{"compound": "orthorhombic potassium aurate (011) with an orthorhombic Ba2ZnBi2 (011) overlayer", "method": "r2SCAN+rVV10", "interfacial work of separation [J/m^2]": 0.898, "minimum atom–atom distance between film and substrate [Å]": 1.98, "interfacial dipole [eV]": 0.132}
{"compound": "TiMo7", "space_group": "P4/mmm", "system": "(210) surface plane", "method": "r²SCAN", "specific surface energy [J/m^2]": 3.30}